compound; space group; system; functional; remark; calculated direct gap Eg,dir [eV]
Li5PS4Cl2; Amm2; -0.75% uniaxial strain along [010]; GW (G0W0@PBE); -; 4.724
orthorhombic Br2 H1 Mg1 Na1; Pmmm, No. 47; -; HSE06@PBE; -; 5.053
monoclinic Ge1 Hf1 Si1 Te6; P2, No. 3; -; WC; doubtful: the gap is so narrow that the bands may be crossed or inverted; 0.056
TiSnS4; P3m1; on the lattice of ZrSnS4; GW (G0W0@PBE); -; 1.710